DFT results

FeRuNi2 (space group Fm-3m) by MACE-MPA-0 (machine-learned potential) (remark: not the ground state) -> elastic constant C11 145.6 GPa, elastic constant C12 221.9 GPa, elastic constant C44 111.7 GPa